According to r2SCAN meta-GGA, Cu10YLa in Pmmm has a V/N of 15.0 Å3/atom.